First-principles data

r2SCAN meta-GGA predicts that an O atom (bonded to 2 In and 1 Zn; 3.43 Å from the defect) at an O vacancy (charge 0; the missing O was bonded to 1 In, 2 Ga and 1 Zn; nearest metals Zn at 1.5 Å, Ga at 1.7 Å, Ga at 2.3 Å, In at 2.4 Å and Ga at 3.7 Å) in low-density amorphous structure of InGaZnO4 at 5.53 grams per cubic centimetre (remark: not checked against measurements; a learned potential made the glass; with the core hole its sign may differ) has an initial-state O 1s core-level binding energy shift relative to the O average in the defect-free film of -0.34 eV and an O 1s binding energy shift without final-state effects, relative to the same atom in the absence of the defect of 0.16 eV.